Computed values

According to SCAN+rVV10, Hf2CN4 in P-3m1 (+3% biaxial (0001) strain at constant perpendicular cell length) has a hole mass (harmonic mean over directions) of 1.037 m_e, an energy relative to the unstrained cell of 25.05 meV/atom and a mean in-plane stress, positive in tension of 10.86 GPa.

At the PBEsol level, the molybdenum manganese iridium germanide MoMnIrGe in F-43m (remark: doubtful) shows an elastic constant C12 of 197.3 GPa, an elastic constant C44 of 120.2 GPa, a largest spin moment on one atom of 2.633 μB, a magnetocrystalline anisotropy (positive for an easy axis) of 0.000 meV/atom, a magnetocrystalline anisotropy per volume (positive for an easy axis) of 0.000 MJ/m³ and an orbital moment of the most magnetic element of 0.056 μB.

As measured, unstrained AgAlTe2 (I-42d) has a band gap of 2.27 eV. At the HSEsol level, AgAlTe2 in I-42d (-1.5% biaxial strain in the (100) plane) shows a computed smallest direct gap of 2.012 eV.

According to LDA, C10H6F6N2O2 in P-1 (at 2 GPa) has a mean electron mass of 1.86 m_e.

At the vdW-DF3-opt2 level, intermetallic Ir5GaAl4 in P4/mmm shows a density of states within about 0.2 eV of the Fermi level of 0.306 states/eV per atom.

At the SevenNet-0 (machine-learned potential) level, Ba2GaSnP in P21/m shows an energy of formation of -0.85 eV/atom.

According to SevenNet-l3i5 (machine-learned potential), intermetallic MnAu2Ag6 in P-1 (uniaxial [100] strain of -1%) has an energy relative to the unstrained cell of 0.157 meV/atom and a uniaxial stress, positive in tension of -0.281 GPa.

At the AM05 level, ScAuGa in P-6m2 shows a volume of 18.0 Å³/atom.

According to PET-OMAD-S (machine-learned potential), the zinc iridium bromide ZnIrBr6 in P-3 has an energy of formation of -0.52 eV/atom.

At the HISS level, C6H6IN in P21/m shows a computed smallest direct gap of 5.091 eV and a hole mass (harmonic mean over directions) of 2.972 m_e.

At the PBEsol level, Ge5C7 in Cm shows an energy of formation of 0.98 eV/atom.

According to HSE06, Cs2SiF6 (cesium hexafluorosilicate) in Fm-3m has a computed smallest direct gap of 9.330 eV.

According to HSE06, the lithium tin iodide Li2SnI4 in P-1 (P-1 ordered phase) has a computed band gap of 2.90 eV.

According to HSE06, the scandium gallium vanadium oxide ScGaV2O8 in P-1 has a computed band gap of 3.37 eV.

According to HSE06, the aluminum gallium nitride AlGaN2 in P-3m1 has a computed smallest direct gap of 3.586 eV and a median energy of the optical transitions of 9.768 eV.

According to PBEsol, Co2PtNi in Amm2 (-4.5% biaxial strain in the (100) plane) (remark: doubtful: the average over energy may be far from the value at the Fermi level itself, and can even change the other way) has a density of states within about 0.2 eV of the Fermi level of 0.974 states/eV per atom and a spin polarisation near the Fermi level of -67.28 %.

At the PET-OMat-S (machine-learned potential) level, the sodium barium cadmium phosphide NaBaCdP in P4/nmm (remark: without LO-TO splitting) shows a top optical phonon of 200 cm-1.

At the r2SCAN level, the lanthanum bismuth oxide LaBiO3 in P-3m1 shows a hole mass (harmonic mean over directions) of 1.866 m_e.

At the sX-LDA level, C14H24Ge2 in C2/m shows a computed band gap of 5.19 eV.

According to HSE06, intermetallic Fe6PtPdMn2 in P4mm has a computed band gap of 0.00 eV.

At the r²SCAN+D3(BJ) level, In2Ga2SSe5 in Cm shows an energy of formation of -0.62 eV/atom.

At the PBEsol level, Ta5Ag3 in C2/m shows a computed band gap of 0.00 eV.

At the r2SCAN level, FeNbO3 in R-3c shows an energy of formation of -2.12 eV/atom.

According to r2SCAN, ZrTaW2C4 in C2/m has an energy of formation of -0.41 eV/atom.